{"formula": "amorphous TiO2 film surface with an areal OH density of 4.1/nm²", "case": "reaction O-[C6H11]* + Ru(EtCp)2 → O-Ru(EtCp)* + [C6H11]EtCp (Ru(EtCp)2 = bis(ethylcyclopentadienyl)ruthenium) at a full inhibitor layer of 3-hexyne (bound by hexyne + H* → C6H11*; 2.7 per nm²), lateral cell area: 1.46 nm²", "xc": "r2SCAN+rVV10", "remark": "an unconfirmed saddle; one patch of a glass that a learned potential made", "reacting carbon–carbon internuclear distance in the activated complex [Å]": 2.13, "reacting Ru-O distance at the transition state [Å]": 2.13, "reacting C-O distance at the transition state [Å]": 1.37, "reacting Ru-C distance at the transition state, shortest of 5 [Å]": 2.17, "maximum reacting Ru-C separation at the transition state among 5 [Å]": 2.98}